r2SCAN gives an O atom (bonded to 1 In, 1 Ga and 1 Zn; 3.30 Å from the defect) at an O vacancy holding one H (charge +1; as H on metal; the missing O was bonded to 4 Zn; nearest metals Zn at 1.8 Å, Zn at 2.1 Å, Zn at 2.7 Å, Zn at 2.8 Å and Ga at 3.5 Å) in a-InGaZnO (In:Ga:Zn = 1:3:6) (remark: not checked against measurements; a learned potential made the glass; without the cell's charged background, about 0.2 eV higher per unit of positive charge; with the core hole its sign may differ) an initial-state O 1s core-level binding energy shift relative to the O average in the defect-free film of 0.34 eV and a change in the atom's initial-state O 1s binding energy on introducing the defect of 0.30 eV.
RPBE ΔSCF on r²SCAN+rVV10 geometries predicts that a C atom (in C2H6Ga; bonded to 3 H and Ga; one of 2 alike) of the adsorbed product of the step GaMe3 → GaMe2* + Me* on pristine Pt(111) (0.94 nm⁻² coverage) (remark: its lab check passed, but had no case like this; the program warned about the relaxation's electronic state; the product may have lower forms) has a C 1s binding energy (referenced to the Fermi level, calibrated to one measured line) of 282.64 eV.
r²SCAN on HSE06 geometries gives N on O's site next to Si on Hf's site in HfZrO4 (space group Pc) (polar orthorhombic phase, Hf and Zr in alternate (001) planes, charge 0, spin 1/2, on the O site with 2 Hf and 1 Zr at a mean 2.11 Å, about C1 symmetry, nucleus: O with 2 Zr at 2.01 to 2.15 Å and 1 Hf at 2.17 Å, 2.91 Å from the atom with the most spin) (remark: this charge is never the stable one) a Voronoi atomic spin population ρ of 0.016 electrons.
r2SCAN gives a vanadium substitutional on Y in cubic yttria (space group Ia3̄, no. 206) (Y site in a shell of 6 O, mean radius 2.28 Å, charge states +1 and 0 with net moments of 1 μB and 2 μB respectively) (remark: such energies were too low in their lab check) a vertical emission energy for radiative electron capture at charge state +1 of 1.36 eV and a vertical optical ionization energy, electron to the conduction band, initial charge state 0 of 3.49 eV.